DFT results

Crystal; Space group; Method; Magnetic moment per atom [μ_B/atom]
BaHg3Tl; I4mm; r²SCAN; 0.0
CdSnF6; R-3; r2SCAN0; 0.0
Ta2NbNi3B3; Amm2; PBE; 0.0
ScAlGe; Cmcm; r²SCAN; 0.0
Sb2O3; I41cd; r2SCAN+rVV10; 0.0
Sr2CoPoO6; P2_1/c; r2SCAN+U; 0.0
AcMnO3; Pm-3m; r²SCAN; 0.8
RaAg2HgSb2; P2_1/m; r2SCAN+rVV10; 0.0
RbSb2O5F; I-4m2; r2SCAN+rVV10; 0.0
D022-TiGa3; I4/mmm; r²SCAN; 0.0
Fe2PdBr8; C2/m; r2SCAN+U+rVV10; 0.0
LaVSb3; Pbcm; r²SCAN; 0.0
MgTaNb; P4/nmm; r²SCAN; 0.0
Mg2NiRu3Sn2; R3m; r²SCAN; 0.0
SrCu2O2; I-42d; r²SCAN; 0.0
LiV5O8; R-3m; r²SCAN; 0.0